Computed values

HSE06 gives orthorhombic VCu3Se4 (space group Pmn2_1) a calculated E_gap of 0.76 eV. r2SCAN gives monoclinic CoPSe (space group P2_1/c) (+2.4% biaxial strain in the (100) plane) a calculated E_gap of 0.15 eV. HSE06 gives trigonal GeSb4S7 (space group P-3m1) a calculated E_gap of 0.78 eV. HSE06 gives tetragonal Zn2CaSi2 (space group I4/mmm) (on the lattice of CaAu2Si2) a calculated E_gap of 0.00 eV.